Ga6O12SSr4 (space group I-43m, no. 217)
functional: PBEsol
median optical transition energy: 8.519 eV

Al3As3InP (space group Amm2, no. 38), +4.5% [100]/[001] shear strain
functional: mTASK
median optical transition energy: 5.938 eV

Ba3Se4Zn (space group R-3c, no. 167), +0.8% [0001] uniaxial strain
functional: PBEsol
median optical transition energy: 5.194 eV
strain energy E_s: 0.314 meV atom⁻¹
axial stress under uniaxial loading (tensile positive): 0.469 GPa

carbon disulfide (space group Cmce, no. 64)
functional: r2SCAN+D3(BJ)
median optical transition energy: 4.368 eV